According to DFT-PBEsol, Zn4Si3GeO12 in P-1 has a mean Si–neighbor distance (6 nearest neighbors) of 1.813 Å.
At the DFT-r2SCAN level, Ba3Cu6Si2Ge in C2/m, no. 12 shows a mean Si–neighbor distance (6 nearest neighbors) of 2.429 Å and a mean Ge–neighbor distance (6 nearest neighbors) of 2.471 Å.
At the DFT-r2SCAN level, Pt8Zn4Si3Ge in Cm, no. 8 shows a mean Si–neighbor distance (6 nearest neighbors) of 2.432 Å and a mean Ge–neighbor distance (6 nearest neighbors) of 2.511 Å.
According to DFT-r2SCAN, CoSi in C2/m has a mean Si–neighbor distance (6 nearest neighbors) of 2.334 Å.
At the DFT-r2SCAN level, Pt8Zn4SiGe3 in Cm, no. 8 shows a mean Si–neighbor distance (6 nearest neighbors) of 2.433 Å and a mean Ge–neighbor distance (6 nearest neighbors) of 2.523 Å.
At the DFT-PBEsol level, La8SiGeP4Se2 in P-1, no. 2 shows a mean Si–neighbor distance (6 nearest neighbors) of 2.993 Å.